{"compound": "bromine-passivated Si(100)-2×1 surface with one bromine atom on each dimer atom", "system": "etch step (*Si)2(*SiBr)SiBr + HF(g) → (*Si)2(*SiBr)SiF + HBr(g) (HF replacing Br), A_cell = 1.18 nm²", "method": "r²SCAN+rVV10", "Si-F distance at the transition state (a bond that the reaction forms) [Å]": 1.88, "Br-H distance at the transition state (a bond that the reaction forms) [Å]": 1.62, "F-H distance at the transition state (a bond that the reaction breaks) [Å]": 1.23, "Si-Br distance at the transition state (a bond that the reaction breaks) [Å]": 2.65, "lower bound on the transition state's imaginary frequency [cm-1]": 583}
{"compound": "amorphous SiO2 with 4.1 OH per nm²", "system": "etch step (*O)SiF3 + HF(g) + NH3(g) → *OH + NH3(g) + SiF4(g) (HF breaking the last Si-O back bond, with NH3 as the proton's relay; once the site has reacted with 1 HF), at a site where one Si atom starts bonded to F at 1.56, F at 1.57, F at 1.57, O at 1.59 Å, 1.45 nm² cell", "method": "r²SCAN+rVV10", "remark": "one patch of a glass that a learned potential made; one site of one small amorphous model; the saddle covers only a later part of the step; the surface is metastable, as it has a lower form", "Si-F distance at the transition state (a bond that the reaction forms) [Å]": 1.57, "N-H distance at the transition state (a bond that the reaction forms) [Å]": 1.01, "O-H distance at the transition state (a bond that the reaction forms) [Å]": 1.16, "F-H distance at the transition state (a bond that the reaction breaks) [Å]": 3.66, "N-H distance at the transition state (a bond that the reaction breaks) [Å]": 1.35, "Si-O distance at the transition state (a bond that the reaction breaks) [Å]": 2.62}